DFT results

Compound	Space group	Theory	Result
Ti4WCN4	Imm2	DFT (PBE)	enthalpy of formation -1.2 eV per atom
NiAl3	I4/mmm	PBE+SOC	density of states within about 0.2 eV of the Fermi energy 0.500 states/eV per atom; mean Fermi velocity ⟨vF⟩ 6.678 10⁵ m/s